{"formula": "PtAg3", "sg": "Pm-3m", "case": "r2SCAN structure", "xc": "LAK + Boltzmann transport with a constant relaxation time", "remark": "the same calculation in r2SCAN missed its lab check on Hall coefficients for a constant mean free path", "ordinary R_H at 295 K (low-field limit, negative if electron-like) [×10⁻¹⁰ m³/C]": -0.985}
{"formula": "ScPtIn", "sg": "P-62m", "case": "r2SCAN structure", "xc": "HSE06 + Boltzmann transport with a constant relaxation time", "remark": "the same calculation in r2SCAN missed its lab check on Hall coefficients for a constant mean free path; so anisotropic that a polycrystal's value can lie far from the mean", "initial slope dρ_H/dB of the ordinary Hall resistivity for B ∥ a at 295 K (negative if electron-like) [×10⁻¹⁰ m³/C]": 0.735, "low-field ordinary Hall coefficient R_H at 295 K for B ∥ c [×10⁻¹⁰ m³/C]": 14.6, "ordinary R_H at 295 K (low-field limit, directional average, negative if electron-like) [×10⁻¹⁰ m³/C]": 5.37}
{"formula": "CrB-type ZrAl", "sg": "Cmcm", "case": "axes a < c < b", "xc": "RPBE + Boltzmann transport with electron-phonon scattering", "remark": "the same calculation in r2SCAN missed its lab check on Hall coefficients for a constant mean free path; so anisotropic that a polycrystal's value can lie far from the mean", "initial slope dρ_H/dB of the ordinary Hall resistivity for B ∥ a at 295 K (negative if electron-like) [×10⁻¹⁰ m³/C]": 13.1, "normal Hall coefficient at 295 K (low field along b, negative for n-type conduction) [×10⁻¹⁰ m³/C]": 1.20, "low-field ordinary Hall coefficient R_H at 295 K for B ∥ c [×10⁻¹⁰ m³/C]": 1.77, "ordinary R_H at 295 K (low-field limit, directional average, negative if electron-like) [×10⁻¹⁰ m³/C]": 5.37, "295 K Hall mobility calculated from directional means (phonon scattering only) [cm²/(V s)]": 16}
{"formula": "Li2ZnGe", "sg": "P63/mmc", "case": "r2SCAN-relaxed structure", "xc": "r2SCAN + SOC + Boltzmann transport with a constant mean free path", "remark": "the same calculation in r2SCAN missed its lab check; so anisotropic that a polycrystal's value can lie far from the mean", "initial slope dρ_H/dB of the ordinary Hall resistivity for B ∥ a at 295 K (negative if electron-like) [×10⁻¹⁰ m³/C]": -26.0, "low-field ordinary Hall coefficient R_H at 295 K for B ∥ c [×10⁻¹⁰ m³/C]": 30.8, "ordinary R_H at 295 K (low-field limit, directional average, negative if electron-like) [×10⁻¹⁰ m³/C]": -7.06}
{"formula": "HfCo2Si2", "sg": "I4/mmm", "case": "r2SCAN structure", "xc": "HSE06 + Boltzmann transport with a constant relaxation time", "remark": "the same calculation in r2SCAN missed its lab check on Hall coefficients for a constant mean free path; a component's sign depends on the scattering that is assumed", "initial slope dρ_H/dB of the ordinary Hall resistivity for B ∥ a at 295 K (negative if electron-like) [×10⁻¹⁰ m³/C]": 1.37, "low-field ordinary Hall coefficient R_H at 295 K for B ∥ c [×10⁻¹⁰ m³/C]": 0.561, "ordinary R_H at 295 K (low-field limit, directional average, negative if electron-like) [×10⁻¹⁰ m³/C]": 1.10}
{"formula": "NiAs2", "sg": "Pbca", "case": "r2SCAN structure, axes a < b < c", "xc": "HSE06 + Boltzmann transport with a constant relaxation time", "remark": "the same calculation in r2SCAN missed its lab check on Hall coefficients for a constant mean free path; a component's sign depends on the scattering that is assumed", "initial slope dρ_H/dB of the ordinary Hall resistivity for B ∥ a at 295 K (negative if electron-like) [×10⁻¹⁰ m³/C]": -12.4, "normal Hall coefficient at 295 K (low field along b, negative for n-type conduction) [×10⁻¹⁰ m³/C]": 7.92, "low-field ordinary Hall coefficient R_H at 295 K for B ∥ c [×10⁻¹⁰ m³/C]": 1.52, "ordinary R_H at 295 K (low-field limit, directional average, negative if electron-like) [×10⁻¹⁰ m³/C]": -0.993}
{"formula": "Sr7Au3", "sg": "P63mc", "case": "r2SCAN structure", "xc": "LAK + Boltzmann transport with a constant mean free path", "remark": "the same calculation in r2SCAN missed its lab check", "initial slope dρ_H/dB of the ordinary Hall resistivity for B ∥ a at 295 K (negative if electron-like) [×10⁻¹⁰ m³/C]": -1.84, "low-field ordinary Hall coefficient R_H at 295 K for B ∥ c [×10⁻¹⁰ m³/C]": 10.5, "ordinary R_H at 295 K (low-field limit, directional average, negative if electron-like) [×10⁻¹⁰ m³/C]": 2.29}
{"formula": "Sn4As3", "sg": "R-3m", "case": "r2SCAN-relaxed structure", "xc": "LAK + Boltzmann transport with a constant mean free path", "remark": "the same calculation in r2SCAN missed its lab check; without dispersion, so weakly bound layers or chains may lie too far apart; the mean Hall coefficient's sign depends on the scattering that is assumed", "initial slope dρ_H/dB of the ordinary Hall resistivity for B ∥ a at 295 K (negative if electron-like) [×10⁻¹⁰ m³/C]": 2.74, "low-field ordinary Hall coefficient R_H at 295 K for B ∥ c [×10⁻¹⁰ m³/C]": 3.37, "ordinary R_H at 295 K (low-field limit, directional average, negative if electron-like) [×10⁻¹⁰ m³/C]": 2.95}